DFT results

With vdW-DF3-opt1, we obtain for a (001)-oriented surface of monoclinic calcium bismuth fluoride (Ca2BiF) [P21/c] (6.9-Å-thick slab) a conduction band minimum below the vacuum level of 2.76 eV.
Calculations on an In atom occupying a W lattice site (InW) in cubic tungsten oxide (WO2) [Fm-3m] (1/8 substitution) with SCAN+rVV10 yield a substitution energy of -2.34 eV.